DFT-r2SCAN gives ordered CuGaTe0.5Se1.5 [C2] a r2SCAN-BTE κ_l ∥ a at 300 K of 7.51 W/(m·K), a κ_ph(300 K) parallel to b from the Peierls–Boltzmann equation at the r²SCAN level of 6.44 W/(m·K), a lattice thermal conductivity along the c axis at 300 K (BTE, r2SCAN) of 6.99 W/(m·K), a phonon mean free path at which the normalized cumulative κ_L reaches 0.5 (BTE with r2SCAN, T = 300 K) of 174.2 nm, an isotopically pure average lattice thermal conductivity at 300 K (r2SCAN, BTE) of 7.08 W/(m·K) and a four-phonon contribution to the total scattering rate of heat-carrying phonons at 300 K (BTE, r2SCAN) of 12.4 %.
anisotropic Eliashberg theory in r²SCAN predicts that the Sc-Ni-In compound Sc3Ni2In3 [P-62m] has a superconducting transition temperature from anisotropic Eliashberg theory in r2SCAN, including any correction for spin-orbit coupling of 0.5 K.